Simulation summary

- BaSi7P10 (#1), La_Ba, in the growth that favours it most: r2SCAN with HSE06 band edges energy of defect formation with the Fermi level at the gap centre 0.19 eV
- 2H-MoSe2 (#194), Ta_Mo, in the growth that favours it most: r2SCAN+rVV10 with HSE06 band edges energy of defect formation with the Fermi level at the gap centre -0.32 eV
- CsKZrS3 (#15), Tb_K, in the growth that favours it most: r2SCAN+rVV10 with HSE06 band edges (remark: further charges may be stable) energy of defect formation with the Fermi level at the gap centre 0.47 eV
- chalcopyrite AgInS2 (#122), Sn_In, in the growth that favours it most: r2SCAN with HSE06 band edges (remark: further charges may be stable) energy of defect formation with the Fermi level at the gap centre 0.11 eV
- Ca2SiS4 (#62), N_S, site 4c at 0.05 0.25 0.72, in the growth that favours it most: r2SCAN with HSE06 band edges energy of defect formation with the Fermi level at the gap centre 2.23 eV
- Na3SbO3 (I-43m), Sn on Sb's site, in the growth that favours it most: r2SCAN with HSE06 band edges (remark: further charges may be stable) energy of defect formation with the Fermi level at the gap centre 0.87 eV
- Mg2HgCdS4 (#121), V_Cd, in the growth that favours it most: r2SCAN with HSE06 band edges (remark: further charges may be stable) energy of defect formation with the Fermi level at the gap centre 2.15 eV
- PdGeSeS2 (#12), F_Se, in the growth that favours it most: r2SCAN+rVV10 with HSE06 band edges energy of defect formation with the Fermi level at the gap centre 1.78 eV
- orpiment (As2S3), S_As, site 4e at 0.1 0.31 0.23, in the growth that favours it most: r2SCAN+rVV10 with HSE06 band edges (remark: further charges may be stable) energy of defect formation with the Fermi level at the gap centre 1.19 eV
- YB3O6 (Ibam), Y vacancy, in the growth that favours it most: r2SCAN with HSE06 band edges energy of defect formation with the Fermi level at the gap centre 2.22 eV
- Li2CdSnS4 (Pmn21), Sn vacancy, in the growth that favours it most: r2SCAN with HSE06 band edges (remark: further charges may be stable) energy of defect formation with the Fermi level at the gap centre 2.30 eV
- Be2PN3 (#36), Al_Be, in the growth that favours it most: r2SCAN with HSE06 band edges energy of defect formation with the Fermi level at the gap centre 0.91 eV
- SrP2 (#14), S_P, site 4e at 0.29 0.63 0.93, in the growth that favours it most: r2SCAN with HSE06 band edges energy of defect formation with the Fermi level at the gap centre 2.32 eV
- MgZn7O8 (#8), F_O, site 2a at 0.78 0 0.67, in the growth that favours it most: r2SCAN with HSE06 band edges energy of defect formation with the Fermi level at the gap centre -0.27 eV
- 1T-PtS2, V_Pt, in the growth that favours it most: r2SCAN+rVV10 with HSE06 band edges energy of defect formation with the Fermi level at the gap centre 2.92 eV
- AgIn2SbTe2 (#36), C_Sb, in the growth that favours it most: r2SCAN+rVV10 with HSE06 band edges energy of defect formation with the Fermi level at the gap centre 3.33 eV